an isolated pair of neutral Sc and Sn atoms, lowest electronic state found, the interaction energy over the bare nuclei's repulsion by scalar-relativistic r²SCAN (remark: not checked against measurements) => V(r)/[Z₁Z₂e²/(4πε₀r)] at a separation of 0.6 Å 0.0408, V(r)/[Z₁Z₂e²/(4πε₀r)] at a separation of 0.7 Å 0.0276, V(r)/[Z₁Z₂e²/(4πε₀r)] at a separation of 0.8 Å 0.0194, V(r)/[Z₁Z₂e²/(4πε₀r)] at a separation of 0.9 Å 0.0141, V(r)/[Z₁Z₂e²/(4πε₀r)] at a separation of 1 Å 0.0105, V(r)/[Z₁Z₂e²/(4πε₀r)] at a separation of 1.1 Å 0.00787
isolated neutral Ne–Ir atom pair, lowest-lying state found, rV(r)/(Z_1Z_2) in atomic units by scalar-relativistic r²SCAN (remark: not checked against measurements; lacks spin-orbit coupling, which matters here) => V(r)/[Z₁Z₂e²/(4πε₀r)] at a separation of 1.5 Å 0.00109, V(r)/[Z₁Z₂e²/(4πε₀r)] at a separation of 1.6 Å 0.000741, V(r)/[Z₁Z₂e²/(4πε₀r)] at a separation of 1.8 Å 0.000391, V(r)/[Z₁Z₂e²/(4πε₀r)] at a separation of 2 Å 0.000195, V(r)/[Z₁Z₂e²/(4πε₀r)] at a separation of 2.2 Å 9.27e-05, V(r)/[Z₁Z₂e²/(4πε₀r)] at a separation of 2.4 Å 4.37e-05
isolated neutral Ru–Cs atom pair, lowest-lying state found, rV(r)/(Z_1Z_2) in atomic units by scalar-relativistic r²SCAN (remark: not checked against measurements) => V(r)/[Z₁Z₂e²/(4πε₀r)] at a separation of 0.8 Å 0.0153, V(r)/[Z₁Z₂e²/(4πε₀r)] at a separation of 0.9 Å 0.0109, V(r)/[Z₁Z₂e²/(4πε₀r)] at a separation of 1 Å 0.00781, V(r)/[Z₁Z₂e²/(4πε₀r)] at a separation of 1.1 Å 0.00549, V(r)/[Z₁Z₂e²/(4πε₀r)] at a separation of 1.2 Å 0.00385, V(r)/[Z₁Z₂e²/(4πε₀r)] at a separation of 1.3 Å 0.00269
an isolated pair of neutral O and La atoms, lowest electronic state found, the interaction energy over the bare nuclei's repulsion by scalar-relativistic r²SCAN (remark: not checked against measurements; r2SCAN's free La atom has a configuration that isn't the lowest in CCSD(T)) => V(r)/[Z₁Z₂e²/(4πε₀r)] at a separation of 1.4 Å -0.000462, V(r)/[Z₁Z₂e²/(4πε₀r)] at a separation of 1.5 Å -0.00124
isolated neutral Rb–Ru atom pair, lowest-lying state found, rV(r)/(Z_1Z_2) in atomic units by scalar-relativistic r²SCAN (remark: not checked against measurements) => V(r)/[Z₁Z₂e²/(4πε₀r)] at a separation of 0.3 Å 0.127, V(r)/[Z₁Z₂e²/(4πε₀r)] at a separation of 0.35 Å 0.0997, V(r)/[Z₁Z₂e²/(4πε₀r)] at a separation of 0.4 Å 0.0808, V(r)/[Z₁Z₂e²/(4πε₀r)] at a separation of 0.45 Å 0.0646, V(r)/[Z₁Z₂e²/(4πε₀r)] at a separation of 0.5 Å 0.0512, V(r)/[Z₁Z₂e²/(4πε₀r)] at a separation of 0.6 Å 0.0340
isolated neutral H–Os atom pair, lowest-lying state found, rV(r)/(Z_1Z_2) in atomic units by scalar-relativistic r²SCAN (remark: not checked against measurements; lacks spin-orbit coupling, which matters here) => V(r)/[Z₁Z₂e²/(4πε₀r)] at a separation of 1 Å 0.00553, V(r)/[Z₁Z₂e²/(4πε₀r)] at a separation of 1.1 Å 0.00211, V(r)/[Z₁Z₂e²/(4πε₀r)] at a separation of 1.2 Å -0.000346, V(r)/[Z₁Z₂e²/(4πε₀r)] at a separation of 1.3 Å -0.00207
an isolated pair of neutral Be and As atoms, lowest electronic state found, the interaction energy over the bare nuclei's repulsion by scalar-relativistic r²SCAN (remark: not checked against measurements) => V(r)/[Z₁Z₂e²/(4πε₀r)] at a separation of 0.8 Å 0.0272, V(r)/[Z₁Z₂e²/(4πε₀r)] at a separation of 0.9 Å 0.0201, V(r)/[Z₁Z₂e²/(4πε₀r)] at a separation of 1 Å 0.0149, V(r)/[Z₁Z₂e²/(4πε₀r)] at a separation of 1.1 Å 0.0110, V(r)/[Z₁Z₂e²/(4πε₀r)] at a separation of 1.2 Å 0.00790, V(r)/[Z₁Z₂e²/(4πε₀r)] at a separation of 1.3 Å 0.00544
isolated neutral C–Ne atom pair, lowest-lying state found, rV(r)/(Z_1Z_2) in atomic units by scalar-relativistic r²SCAN (remark: not checked against measurements) => V(r)/[Z₁Z₂e²/(4πε₀r)] at a separation of 2.2 Å 0.000126, V(r)/[Z₁Z₂e²/(4πε₀r)] at a separation of 2.4 Å 8.11e-06
an isolated pair of neutral Ga and Zr atoms, lowest electronic state found, the interaction energy over the bare nuclei's repulsion by scalar-relativistic r²SCAN (remark: not checked against measurements; r2SCAN's free Zr atom has a configuration that isn't the lowest in CCSD(T)) => V(r)/[Z₁Z₂e²/(4πε₀r)] at a separation of 1 Å 0.00783, V(r)/[Z₁Z₂e²/(4πε₀r)] at a separation of 1.1 Å 0.00562, V(r)/[Z₁Z₂e²/(4πε₀r)] at a separation of 1.2 Å 0.00401, V(r)/[Z₁Z₂e²/(4πε₀r)] at a separation of 1.3 Å 0.00285, V(r)/[Z₁Z₂e²/(4πε₀r)] at a separation of 1.4 Å 0.00202, V(r)/[Z₁Z₂e²/(4πε₀r)] at a separation of 1.5 Å 0.00142
isolated neutral N–Sn atom pair, lowest-lying state found, rV(r)/(Z_1Z_2) in atomic units by scalar-relativistic r²SCAN (remark: not checked against measurements) => V(r)/[Z₁Z₂e²/(4πε₀r)] at a separation of 0.15 Å 0.340, V(r)/[Z₁Z₂e²/(4πε₀r)] at a separation of 0.2 Å 0.264, V(r)/[Z₁Z₂e²/(4πε₀r)] at a separation of 0.25 Å 0.205, V(r)/[Z₁Z₂e²/(4πε₀r)] at a separation of 0.3 Å 0.161, V(r)/[Z₁Z₂e²/(4πε₀r)] at a separation of 0.35 Å 0.130, V(r)/[Z₁Z₂e²/(4πε₀r)] at a separation of 0.4 Å 0.107
homonuclear pair of neutral lithium atoms in isolation, lowest-lying state found, rV(r)/(Z_1Z_2) in atomic units by scalar-relativistic r²SCAN (remark: not checked against measurements) => V(r)/[Z₁Z₂e²/(4πε₀r)] at a separation of 0.05 Å 0.781, V(r)/[Z₁Z₂e²/(4πε₀r)] at a separation of 0.07 Å 0.712, V(r)/[Z₁Z₂e²/(4πε₀r)] at a separation of 0.1 Å 0.627, V(r)/[Z₁Z₂e²/(4πε₀r)] at a separation of 0.125 Å 0.571, V(r)/[Z₁Z₂e²/(4πε₀r)] at a separation of 0.15 Å 0.523, V(r)/[Z₁Z₂e²/(4πε₀r)] at a separation of 0.2 Å 0.449
isolated neutral Ca–La atom pair, lowest-lying state found, rV(r)/(Z_1Z_2) in atomic units by scalar-relativistic r²SCAN (remark: not checked against measurements; r2SCAN's free La atom has a configuration that isn't the lowest in CCSD(T)) => V(r)/[Z₁Z₂e²/(4πε₀r)] at a separation of 1 Å 0.0108, V(r)/[Z₁Z₂e²/(4πε₀r)] at a separation of 1.1 Å 0.00790, V(r)/[Z₁Z₂e²/(4πε₀r)] at a separation of 1.2 Å 0.00585, V(r)/[Z₁Z₂e²/(4πε₀r)] at a separation of 1.3 Å 0.00436, V(r)/[Z₁Z₂e²/(4πε₀r)] at a separation of 1.4 Å 0.00329, V(r)/[Z₁Z₂e²/(4πε₀r)] at a separation of 1.5 Å 0.00247
isolated neutral Be–Na atom pair, lowest-lying state found, rV(r)/(Z_1Z_2) in atomic units by scalar-relativistic r²SCAN (remark: not checked against measurements) => V(r)/[Z₁Z₂e²/(4πε₀r)] at a separation of 0.6 Å 0.0868, V(r)/[Z₁Z₂e²/(4πε₀r)] at a separation of 0.7 Å 0.0604, V(r)/[Z₁Z₂e²/(4πε₀r)] at a separation of 0.8 Å 0.0430, V(r)/[Z₁Z₂e²/(4πε₀r)] at a separation of 0.9 Å 0.0317, V(r)/[Z₁Z₂e²/(4πε₀r)] at a separation of 1 Å 0.0245, V(r)/[Z₁Z₂e²/(4πε₀r)] at a separation of 1.1 Å 0.0196
an isolated pair of neutral Na and Bi atoms, lowest electronic state found, the interaction energy over the bare nuclei's repulsion by scalar-relativistic r²SCAN (remark: not checked against measurements; lacks spin-orbit coupling, which matters here) => V(r)/[Z₁Z₂e²/(4πε₀r)] at a separation of 0.9 Å 0.0131, V(r)/[Z₁Z₂e²/(4πε₀r)] at a separation of 1 Å 0.00933, V(r)/[Z₁Z₂e²/(4πε₀r)] at a separation of 1.1 Å 0.00663, V(r)/[Z₁Z₂e²/(4πε₀r)] at a separation of 1.2 Å 0.00476, V(r)/[Z₁Z₂e²/(4πε₀r)] at a separation of 1.3 Å 0.00347, V(r)/[Z₁Z₂e²/(4πε₀r)] at a separation of 1.4 Å 0.00256
isolated neutral C–Pb atom pair, lowest-lying state found, rV(r)/(Z_1Z_2) in atomic units by scalar-relativistic r²SCAN (remark: not checked against measurements) => V(r)/[Z₁Z₂e²/(4πε₀r)] at a separation of 0.2 Å 0.220, V(r)/[Z₁Z₂e²/(4πε₀r)] at a separation of 0.25 Å 0.171, V(r)/[Z₁Z₂e²/(4πε₀r)] at a separation of 0.3 Å 0.135, V(r)/[Z₁Z₂e²/(4πε₀r)] at a separation of 0.35 Å 0.106, V(r)/[Z₁Z₂e²/(4πε₀r)] at a separation of 0.4 Å 0.0854, V(r)/[Z₁Z₂e²/(4πε₀r)] at a separation of 0.45 Å 0.0695
an isolated pair of neutral K and Ti atoms, lowest electronic state found, the interaction energy over the bare nuclei's repulsion by scalar-relativistic r²SCAN (remark: not checked against measurements) => V(r)/[Z₁Z₂e²/(4πε₀r)] at a separation of 0.2 Å 0.268, V(r)/[Z₁Z₂e²/(4πε₀r)] at a separation of 0.25 Å 0.214, V(r)/[Z₁Z₂e²/(4πε₀r)] at a separation of 0.3 Å 0.169, V(r)/[Z₁Z₂e²/(4πε₀r)] at a separation of 0.35 Å 0.135, V(r)/[Z₁Z₂e²/(4πε₀r)] at a separation of 0.4 Å 0.109, V(r)/[Z₁Z₂e²/(4πε₀r)] at a separation of 0.45 Å 0.0889